gas-phase dissociative electron attachment e⁻ + SnMe3(CH2SiMe3) → SnMe2(CH2SiMe3) + CH3⁻ / r2SCAN-D4//ωB97X-D3(BJ) (remark: not checked against measurements) / thermochemical threshold at 0 K: 2.81 eV
gas-phase dissociative electron attachment e⁻ + GaH2Ph → GaHPh⁻ + H / B2GP-PLYP-D3(BJ)//ωB97X-D3(BJ) (remark: not checked against measurements) / thermochemical threshold at 0 K: 2.11 eV
the gas-phase ion-pair formation e⁻ + FeCp → Fe⁺ + Cp⁻ + e⁻ / CCSD(T)//ωB97X-D3(BJ) (remark: not checked against measurements; a ground state's spin is unsure) / thermochemical threshold at 0 K: 8.78 eV
the gas-phase dissociative electron attachment e⁻ + BH(OMe) → BH + OCH3⁻ / PBE0-D3(BJ)//ωB97X-D3(BJ) (remark: not checked against measurements) / thermochemical threshold at 0 K: 3.89 eV
process CuCl2(g) + e⁻ → CuCl(g) + Cl⁺(g) + 2e⁻ / ωB97M-V//ωB97X-D3(BJ) (remark: not checked against measurements; the double hybrid and the other functionals disagree) / thermochemical threshold at 0 K: 15.52 eV
gas-phase dissociative electron attachment e⁻ + Hnacnac → CH3NC(CH3)CHCCH3⁻ + NHMe, parent molecule: N,N'-dimethyl-2,4-pentanediimine (enamine) / B2GP-PLYP-D3(BJ)//ωB97X-D3(BJ) (remark: not checked against measurements) / thermochemical threshold at 0 K: 3.23 eV
gas-phase dissociative ionization e⁻ + n-C4H10 → CH3CHCH2CH3 + H⁺ + 2 e⁻, parent molecule: butane / ωB97M-V//ωB97X-D3(BJ) / thermochemical threshold at 0 K: 17.59 eV
gas-phase negative ion formation via e⁻ + AlHF → AlH + F⁻ / r2SCAN-D4//ωB97X-D3(BJ) (remark: not checked against measurements) / thermochemical threshold at 0 K: 2.27 eV
gas-phase EI fragmentation pathway AlCl2(OSiH3) + e⁻ → [AlCl2]⁺ + SiH3O + 2e⁻ / ωB97M-V//ωB97X-D3(BJ) (remark: not checked against measurements) / thermochemical threshold at 0 K: 13.44 eV
process GeCl2(NH3)(g) + e⁻ → GeCl(NH3)(g) + Cl⁺(g) + 2e⁻ / PBE0-D3(BJ)//ωB97X-D3(BJ) (remark: not checked against measurements) / thermochemical threshold at 0 K: 17.11 eV
gas-phase dissociative ionization e⁻ + InMe(dmp) → InMe + dmp⁺ (rearranged) + 2 e⁻, dmp: 3-dimethylaminopropyl / B2GP-PLYP-D3(BJ)//ωB97X-D3(BJ) (remark: not checked against measurements) / thermochemical threshold at 0 K: 6.42 eV
gas-phase dissociative ionization e⁻ + CoCl2(tmeda) → CoCl(tmeda) + Cl⁺ + 2 e⁻, tmeda: tetramethylethylenediamine / B2GP-PLYP-D3(BJ)//ωB97X-D3(BJ) (remark: not checked against measurements) / thermochemical threshold at 0 K: 16.88 eV
the gas-phase dissociative electron attachment e⁻ + CF3CF=CHF → CF3CFCH⁻ + F, parent molecule: (Z)-1,2,3,3,3-pentafluoropropene / B2GP-PLYP-D3(BJ)//ωB97X-D3(BJ) (remark: not checked against measurements) / thermochemical threshold at 0 K: 2.92 eV
gas-phase dissociative electron attachment e⁻ + SiH2(OMe) → SiH2 + OCH3⁻ / ωB97M-V//ωB97X-D3(BJ) (remark: not checked against measurements) / thermochemical threshold at 0 K: 2.09 eV
dissociative electron attachment to gas-phase AlCl3(NH3) producing AlCl3⁻ and NH3 / ωB97M-V//ωB97X-D3(BJ) (remark: not checked against measurements) / thermochemical threshold at 0 K: 0.33 eV
Fe–F bond scission on electron attachment to gas-phase FeF giving Fe⁻ and neutral F / CCSD(T)//ωB97X-D3(BJ) (remark: not checked against measurements; a ground state's spin is unsure) / thermochemical threshold at 0 K: 4.78 eV
gas-phase dissociative ionization e⁻ + SeMeCl → SeMe⁺ + Cl + 2 e⁻ / CCSD(T)//ωB97X-D3(BJ) (remark: not checked against measurements) / thermochemical threshold at 0 K: 11.45 eV
the gas-phase ion-pair formation e⁻ + HiPr-fmd → (CH3)2CHNCHNH⁻ + iPr⁺ + e⁻, parent molecule: N,N'-diisopropylformamidine / PBE0-D3(BJ)//ωB97X-D3(BJ) (remark: not checked against measurements) / thermochemical threshold at 0 K: 8.87 eV
dissociative ionization of gaseous C2H3Cl by electron impact to give rearranged CHClCH⁺, neutral H and 2 outgoing electrons, parent molecule: chloroethylene / B2GP-PLYP-D3(BJ)//ωB97X-D3(BJ) (remark: this method's mean absolute error is over its lab check's limit) / thermochemical threshold at 0 K: 12.66 eV
gas-phase dissociative ionization e⁻ + GaH3(py) → GaH2(py)⁺ + H + 2 e⁻, py: pyridine / CCSD(T)//ωB97X-D3(BJ) (remark: not checked against measurements) / thermochemical threshold at 0 K: 8.59 eV
gas-phase dissociative electron attachment e⁻ + LaCl3(NHMe2) → LaCl3⁻ + HNMe2 / r2SCAN-D4//ωB97X-D3(BJ) (remark: not checked against measurements) / thermochemical threshold at 0 K: -0.10 eV
the gas-phase ion-pair formation e⁻ + InH2(NHMe) → InH(NHMe)⁺ + H⁻ + e⁻ / CCSD(T)//ωB97X-D3(BJ) (remark: not checked against measurements) / thermochemical threshold at 0 K: 8.90 eV
process SiF2Cl2(g) + e⁻ → SiFCl2(g) + F⁺(g) + 2e⁻ / B2GP-PLYP-D3(BJ)//ωB97X-D3(BJ) (remark: not checked against measurements) / thermochemical threshold at 0 K: 24.06 eV
gas-phase dissociative ionization e⁻ + InH2(OSiMe3) → InH(OSiMe3)⁺ + H + 2 e⁻ / PBE0-D3(BJ)//ωB97X-D3(BJ) (remark: not checked against measurements) / thermochemical threshold at 0 K: 9.53 eV